We ran r2SCAN+rVV10 on tetragonal (P42/nmc) HfO2 (clamped to the polar phase's (001) plane at -3% biaxial strain, in its own lowest orientation) (remark: this method missed its lab check) and found that its energy relative to the polar Pca21 film is 45.9 meV per formula unit.
When antipolar orthorhombic Pbca HfO2 with cation fractions of 12.5% yttrium and 12.5% niobium (stress-free, one quasi-random Hf24Y4Nb4O64 cell) is calculated with r2SCAN meta-GGA (remark: not checked against measurements), the energy relative to the polar Pca21 phase is -10.0 meV per formula unit.